First-principles data

We ran r2SCAN shifted to the HSE06 gap on HgMn(SCN)4 (space group I-4) and found that its onset of direct absorption at 1 per μm is 3.69 eV, its calculated onset above band gap is 0.23 eV, its onset of direct absorption at 10 per μm is 4.01 eV, its direct absorption at 589 nm is 0.00 per μm and its efficiency of an ideal solar cell 0.5 μm thick by direct absorption is 0.5 %.

When K3Y2ScSe6 (space group C2/m) is calculated with r2SCAN+rVV10 shifted to the HSE06 gap, the onset of direct absorption at 1 per μm is 3.38 eV, the calculated onset above band gap is 0.78 eV, the onset of direct absorption at 10 per μm is 3.50 eV, the direct absorption at 589 nm is 0.00 per μm and the efficiency of an ideal solar cell 0.5 μm thick by direct absorption is 1.4 %.

We ran r2SCAN+rVV10 shifted to the HSE06 gap on NaPmMgBr$_{6}$ (space group P$\bar{3}$1c, #163) (remark: 4f levels left out) and found that its onset of direct absorption at 1 per μm is 5.26 eV, its calculated onset above band gap is 0.16 eV, its onset of direct absorption at 10 per μm is 5.46 eV, its direct absorption at 589 nm is 0.00 per μm and its efficiency of an ideal solar cell 0.5 μm thick by direct absorption is 0.0 %.

When RbTaMoO$_{6}$ (space group Imma, #74) is calculated with r2SCAN shifted to the HSE06 gap, the onset of direct absorption at 1 per μm is 3.61 eV, the calculated onset above band gap is 0.15 eV, the onset of direct absorption at 10 per μm is 3.90 eV, the direct absorption at 589 nm is 0.00 per μm and the efficiency of an ideal solar cell 0.5 μm thick by direct absorption is 0.8 %.

We ran r2SCAN shifted to the HSE06 gap on K2Zn3(SeO3)4 (space group C2/c) and found that its onset of direct absorption at 1 per μm is 5.72 eV, its calculated onset above band gap is 0.03 eV, its onset of direct absorption at 10 per μm is 5.96 eV, its direct absorption at 589 nm is 0.00 per μm and its efficiency of an ideal solar cell 0.5 μm thick by direct absorption is 0.0 %.

When manganese(III) arsenate (MnAsO$_{4}$) (space group Pnma, #62) is calculated with r2SCAN+U shifted to the HSE06 gap, the onset of direct absorption at 1 per μm is 3.01 eV, the calculated onset above band gap is 0.08 eV, the onset of direct absorption at 10 per μm is 3.07 eV, the direct absorption at 589 nm is 0.00 per μm and the efficiency of an ideal solar cell 0.5 μm thick by direct absorption is 3.9 %.

When Na$_{3}$Ho$_{2}$SbSe$_{6}$ (space group C2/m, #12) is calculated with r2SCAN+rVV10 shifted to the HSE06 gap (remark: 4f levels left out), the onset of direct absorption at 1 per μm is 3.03 eV, the calculated onset above band gap is 0.26 eV, the onset of direct absorption at 10 per μm is 3.09 eV, the direct absorption at 589 nm is 0.00 per μm and the efficiency of an ideal solar cell 0.5 μm thick by direct absorption is 3.8 %.

We ran r2SCAN shifted to the HSE06 gap on Na$_{6}$W$_{6}$O$_{19}$(SeO$_{3}$)$_{2}$ (space group C2, #5) and found that its onset of direct absorption at 1 per μm is 3.71 eV, its calculated onset above band gap is 0.22 eV, its onset of direct absorption at 10 per μm is 4.71 eV, its direct absorption at 589 nm is 0.00 per μm and its efficiency of an ideal solar cell 0.5 μm thick by direct absorption is 0.4 %.

We ran r2SCAN+rVV10 shifted to the HSE06 gap on CsK$_{2}$AgBr$_{4}$ (space group Cmcm, #63) and found that its onset of direct absorption at 1 per μm is 4.37 eV, its calculated onset above band gap is 0.05 eV, its onset of direct absorption at 10 per μm is 4.95 eV, its direct absorption at 589 nm is 0.00 per μm and its efficiency of an ideal solar cell 0.5 μm thick by direct absorption is 0.0 %.

We ran r2SCAN shifted to the HSE06 gap with spin–orbit coupling on RbNpO$_{4}$ (space group P2$_{1}$/c, #14) and found that its onset of direct absorption at 1 per μm is 3.02 eV, its calculated onset above band gap is 0.23 eV, its onset of direct absorption at 10 per μm is 3.67 eV, its direct absorption at 589 nm is 0.00 per μm and its efficiency of an ideal solar cell 0.5 μm thick by direct absorption is 4.6 %.

We ran r2SCAN shifted to the HSE06 gap with spin–orbit coupling on dibismuth trimolybdenum dodecaoxide (Bi$_{2}$Mo$_{3}$O$_{12}$) (space group C2/c, #15) and found that its onset of direct absorption at 1 per μm is 3.50 eV, its calculated onset above band gap is 0.05 eV, its onset of direct absorption at 10 per μm is 3.73 eV, its direct absorption at 589 nm is 0.00 per μm and its efficiency of an ideal solar cell 0.5 μm thick by direct absorption is 1.2 %.

We ran r2SCAN+rVV10 shifted to the HSE06 gap on C$_{14}$H$_{12}$O$_{10}$Pb$_{2}$S$_{2}$ (space group P2$_{1}$/c, #14) and found that its onset of direct absorption at 1 per μm is 3.92 eV, its calculated onset above band gap is 0.08 eV, its onset of direct absorption at 10 per μm is 3.97 eV, its direct absorption at 589 nm is 0.00 per μm and its efficiency of an ideal solar cell 0.5 μm thick by direct absorption is 0.1 %.

We ran r2SCAN shifted to the HSE06 gap on BaMnPoO$_{6}$ (space group P312, #149) and found that its onset of direct absorption at 1 per μm is 3.17 eV, its calculated onset above band gap is 0.13 eV, its onset of direct absorption at 10 per μm is 3.69 eV, its direct absorption at 589 nm is 0.00 per μm and its efficiency of an ideal solar cell 0.5 μm thick by direct absorption is 2.9 %.

When PHS$_{2}$ (space group Pna2$_{1}$, #33) is calculated with r2SCAN+rVV10 shifted to the HSE06 gap, the onset of direct absorption at 1 per μm is 3.60 eV, the calculated onset above band gap is 0.13 eV, the onset of direct absorption at 10 per μm is 3.85 eV, the direct absorption at 589 nm is 0.00 per μm and the efficiency of an ideal solar cell 0.5 μm thick by direct absorption is 0.8 %.

We ran r2SCAN+rVV10 shifted to the HSE06 gap on Cs$_{4}$Mg$_{3}$Cl$_{10}$ (space group I4/mmm, #139) and found that its onset of direct absorption at 1 per μm is 6.10 eV, its calculated onset above band gap is 0.26 eV, its onset of direct absorption at 10 per μm is 7.20 eV, its direct absorption at 589 nm is 0.00 per μm and its efficiency of an ideal solar cell 0.5 μm thick by direct absorption is 0.0 %.

When Y2Ge2O7 (space group P-1) is calculated with r2SCAN shifted to the HSE06 gap, the onset of direct absorption at 1 per μm is 5.63 eV, the calculated onset above band gap is 0.23 eV, the onset of direct absorption at 10 per μm is 6.59 eV, the direct absorption at 589 nm is 0.00 per μm and the efficiency of an ideal solar cell 0.5 μm thick by direct absorption is 0.0 %.

We ran r2SCAN shifted to the HSE06 gap on Ba$_{4}$BiInO$_{8}$ (space group Cmmm, #65) and found that its onset of direct absorption at 1 per μm is 3.13 eV, its calculated onset above band gap is 0.48 eV, its onset of direct absorption at 10 per μm is 3.47 eV, its direct absorption at 589 nm is 0.00 per μm and its efficiency of an ideal solar cell 0.5 μm thick by direct absorption is 2.8 %.

When Na$_{3}$PtF$_{7}$ (space group Cm, #8) is calculated with r2SCAN shifted to the HSE06 gap, the onset of direct absorption at 1 per μm is 4.45 eV, the calculated onset above band gap is 0.10 eV, the onset of direct absorption at 10 per μm is 7.02 eV, the direct absorption at 589 nm is 0.00 per μm and the efficiency of an ideal solar cell 0.5 μm thick by direct absorption is 0.0 %.

When SbP$_{5}$O$_{14}$ (space group Pnma, #62) is calculated with r2SCAN shifted to the HSE06 gap, the onset of direct absorption at 1 per μm is 6.43 eV, the calculated onset above band gap is 0.10 eV, the onset of direct absorption at 10 per μm is 6.43 eV, the direct absorption at 589 nm is 0.00 per μm and the efficiency of an ideal solar cell 0.5 μm thick by direct absorption is 0.0 %.

We ran r2SCAN+U+rVV10 shifted to the HSE06 gap on RbAgCoCl$_{4}$ (space group P2$_{1}$/m, #11) and found that its onset of direct absorption at 1 per μm is 4.37 eV, its calculated onset above band gap is 0.13 eV, its onset of direct absorption at 10 per μm is 4.70 eV, its direct absorption at 589 nm is 0.00 per μm and its efficiency of an ideal solar cell 0.5 μm thick by direct absorption is 0.0 %.

When Ba$_{3}$Bi$_{2}$TeO$_{9}$ (space group P$\bar{3}$c1, #165) is calculated with r2SCAN shifted to the HSE06 gap, the onset of direct absorption at 1 per μm is 3.38 eV, the calculated onset above band gap is 0.28 eV, the onset of direct absorption at 10 per μm is 3.59 eV, the direct absorption at 589 nm is 0.00 per μm and the efficiency of an ideal solar cell 0.5 μm thick by direct absorption is 1.7 %.

We ran r2SCAN shifted to the HSE06 gap on Fr$_{3}$PdH$_{5}$ (space group P4/mbm, #127) and found that its onset of direct absorption at 1 per μm is 3.60 eV, its calculated onset above band gap is 0.76 eV, its onset of direct absorption at 10 per μm is 3.94 eV, its direct absorption at 589 nm is 0.00 per μm and its efficiency of an ideal solar cell 0.5 μm thick by direct absorption is 1.5 %.

We ran r2SCAN+U shifted to the HSE06 gap on CrS$_{2}$IO$_{8}$ (space group C2/m, #12) and found that its onset of direct absorption at 1 per μm is 3.20 eV, its calculated onset above band gap is 0.23 eV, its onset of direct absorption at 10 per μm is 5.08 eV, its direct absorption at 589 nm is 0.00 per μm and its efficiency of an ideal solar cell 0.5 μm thick by direct absorption is 2.6 %.

We ran r2SCAN shifted to the HSE06 gap on Rb4SrF6 (space group R-3c) and found that its onset of direct absorption at 1 per μm is 7.92 eV, its calculated onset above band gap is 0.04 eV, its onset of direct absorption at 10 per μm is 9.07 eV, its direct absorption at 589 nm is 0.00 per μm and its efficiency of an ideal solar cell 0.5 μm thick by direct absorption is 0.0 %.

When Pb(SCN)Cl (space group Pnma) is calculated with r2SCAN shifted to the HSE06 gap, the onset of direct absorption at 1 per μm is 4.21 eV, the calculated onset above band gap is 0.19 eV, the onset of direct absorption at 10 per μm is 4.45 eV, the direct absorption at 589 nm is 0.00 per μm and the efficiency of an ideal solar cell 0.5 μm thick by direct absorption is 0.0 %.

When C4H8BrNO2 (space group P212121) is calculated with r2SCAN+rVV10 shifted to the HSE06 gap, the onset of direct absorption at 1 per μm is 5.94 eV, the calculated onset above band gap is 0.06 eV, the onset of direct absorption at 10 per μm is 7.24 eV, the direct absorption at 589 nm is 0.00 per μm and the efficiency of an ideal solar cell 0.5 μm thick by direct absorption is 0.0 %.

When potassium hexabromotellurate(IV) (K$_{2}$TeBr$_{6}$) (space group P4/mnc, #128) is calculated with r2SCAN+rVV10 shifted to the HSE06 gap, the onset of direct absorption at 1 per μm is 2.97 eV, the calculated onset above band gap is 0.26 eV, the onset of direct absorption at 10 per μm is 3.03 eV, the direct absorption at 589 nm is 0.00 per μm and the efficiency of an ideal solar cell 0.5 μm thick by direct absorption is 4.4 %.

We ran r2SCAN shifted to the HSE06 gap on Ca2BiNbO6 (space group Cmc21) and found that its onset of direct absorption at 1 per μm is 4.92 eV, its calculated onset above band gap is 0.58 eV, its onset of direct absorption at 10 per μm is 5.29 eV, its direct absorption at 589 nm is 0.00 per μm and its efficiency of an ideal solar cell 0.5 μm thick by direct absorption is 0.0 %.

When NaSnVO$_{5}$ (space group C2/c, #15) is calculated with r2SCAN shifted to the HSE06 gap, the onset of direct absorption at 1 per μm is 4.42 eV, the calculated onset above band gap is 0.60 eV, the onset of direct absorption at 10 per μm is 4.80 eV, the direct absorption at 589 nm is 0.00 per μm and the efficiency of an ideal solar cell 0.5 μm thick by direct absorption is 0.0 %.

We ran r2SCAN+rVV10 shifted to the HSE06 gap on C$_{2}$H$_{4}$N$_{12}$ (space group P2$_{1}$/c, #14) and found that its onset of direct absorption at 1 per μm is 3.15 eV, its calculated onset above band gap is 0.00 eV, its onset of direct absorption at 10 per μm is 3.15 eV, its direct absorption at 589 nm is 0.00 per μm and its efficiency of an ideal solar cell 0.5 μm thick by direct absorption is 3.1 %.

We ran r2SCAN+rVV10 shifted to the HSE06 gap on K$_{2}$ZrCl$_{4}$F$_{2}$ (space group C2/m, #12) and found that its onset of direct absorption at 1 per μm is 5.26 eV, its calculated onset above band gap is 0.30 eV, its onset of direct absorption at 10 per μm is 5.34 eV, its direct absorption at 589 nm is 0.00 per μm and its efficiency of an ideal solar cell 0.5 μm thick by direct absorption is 0.0 %.

We ran r2SCAN shifted to the HSE06 gap on SrGa2Si2O8 (space group P21/c) and found that its onset of direct absorption at 1 per μm is 6.69 eV, its calculated onset above band gap is 0.73 eV, its onset of direct absorption at 10 per μm is 7.28 eV, its direct absorption at 589 nm is 0.00 per μm and its efficiency of an ideal solar cell 0.5 μm thick by direct absorption is 0.0 %.